DFT results

Task: estimate the PET-OMat-S (machine-learned potential) result for rhombohedral Be₃Zn₂S₃Se₂ [No. 160].
Answer: elastic stiffness coefficient c44 37.22 GPa, Poisson's ratio νH in the Hill approximation 0.260, longitudinal wave velocity of the polycrystalline aggregate 5.782 km s⁻¹, aggregate shear-wave velocity VS 3.292 km s⁻¹ and Debye temperature from elastic constants 415.9 K

Q: What does PET-OMat-S+D3(BJ) (machine-learned potential) give for trigonal SrMg₅Sb₄ [No. 164]?
A: The elastic stiffness coefficient c44 is 23.20 GPa, the Poisson's ratio νH in the Hill approximation is 0.299, the longitudinal wave velocity of the polycrystalline aggregate is 4.147 km s⁻¹, the aggregate shear-wave velocity VS is 2.221 km s⁻¹ and the Debye temperature from elastic constants is 245.2 K.

Task: estimate the HSE06 result for cubic NbMo₃ [No. 225].
Answer: elastic stiffness coefficient c44 88.20 GPa, Poisson's ratio νH in the Hill approximation 0.310, longitudinal wave velocity of the polycrystalline aggregate 6.473 km s⁻¹, aggregate shear-wave velocity VS 3.396 km s⁻¹ and Debye temperature from elastic constants 450.0 K

Q: What does MACE-MPA-0 (machine-learned potential) give for MgTa2C [P63/mmc]?
A: The elastic stiffness coefficient c44 is 44.26 GPa, the Poisson's ratio νH in the Hill approximation is 0.314, the longitudinal wave velocity of the polycrystalline aggregate is 4.478 km s⁻¹, the aggregate shear-wave velocity VS is 2.332 km s⁻¹ and the Debye temperature from elastic constants is 311.6 K.

Task: estimate the PBEsol result for MgCu2Ga [Fm-3m].
Answer: elastic stiffness coefficient c44 71.80 GPa, Poisson's ratio νH in the Hill approximation 0.333, longitudinal wave velocity of the polycrystalline aggregate 4.816 km s⁻¹, aggregate shear-wave velocity VS 2.411 km s⁻¹ and Debye temperature from elastic constants 336.9 K

Task: estimate the SevenNet-0 (machine-learned potential) result for SrBi2ZrO6 [R3].
Answer: elastic stiffness coefficient c44 20.95 GPa, Poisson's ratio νH in the Hill approximation 0.410, longitudinal wave velocity of the polycrystalline aggregate 3.442 km s⁻¹, aggregate shear-wave velocity VS 1.342 km s⁻¹ and Debye temperature from elastic constants 178.6 K

Task: estimate the PET-OMat-S (machine-learned potential) result for tetragonal Sc₂TiGeN [No. 123].
Answer: elastic stiffness coefficient c44 58.05 GPa, Poisson's ratio νH in the Hill approximation 0.274, longitudinal wave velocity of the polycrystalline aggregate 6.605 km s⁻¹, aggregate shear-wave velocity VS 3.686 km s⁻¹ and Debye temperature from elastic constants 487.1 K

Task: estimate the PET-OMat-S (machine-learned potential) result for trigonal ZrMoN₂ [No. 149].
Answer: elastic stiffness coefficient c44 164.6 GPa, Poisson's ratio νH in the Hill approximation 0.287, longitudinal wave velocity of the polycrystalline aggregate 7.469 km s⁻¹, aggregate shear-wave velocity VS 4.080 km s⁻¹ and Debye temperature from elastic constants 605.2 K

Q: What does SevenNet-l3i5 (machine-learned potential) give for hexagonal NaCuSe [No. 187]?
A: The elastic stiffness coefficient c44 is 4.73 GPa, the Poisson's ratio νH in the Hill approximation is 0.342, the longitudinal wave velocity of the polycrystalline aggregate is 3.692 km s⁻¹, the aggregate shear-wave velocity VS is 1.808 km s⁻¹ and the Debye temperature from elastic constants is 219.3 K.

Q: What does PET-OMat-S (machine-learned potential) give for rhombohedral CaYSbS [No. 160]?
A: The elastic stiffness coefficient c44 is 38.97 GPa, the Poisson's ratio νH in the Hill approximation is 0.247, the longitudinal wave velocity of the polycrystalline aggregate is 4.604 km s⁻¹, the aggregate shear-wave velocity VS is 2.668 km s⁻¹ and the Debye temperature from elastic constants is 293.6 K.

Task: estimate the PBEsol result for half-Heusler TaFeSb [No. 216].
Answer: elastic stiffness coefficient c44 80.98 GPa, Poisson's ratio νH in the Hill approximation 0.287, longitudinal wave velocity of the polycrystalline aggregate 5.245 km s⁻¹, aggregate shear-wave velocity VS 2.866 km s⁻¹ and Debye temperature from elastic constants 370.0 K

Task: estimate the SevenNet-l3i5 (machine-learned potential) result for tetragonal Ca₂Sc₂Si₂O [No. 139].
Answer: elastic stiffness coefficient c44 30.63 GPa, Poisson's ratio νH in the Hill approximation 0.286, longitudinal wave velocity of the polycrystalline aggregate 6.495 km s⁻¹, aggregate shear-wave velocity VS 3.556 km s⁻¹ and Debye temperature from elastic constants 432.0 K